- Mn3Sn in P6_3/mmc, No. 194, Lu on the Mn site (Lu_{Mn}), substituted fraction x = 1/18: PET-OMat-S (machine-learned potential) ΔE_sub 0.50 eV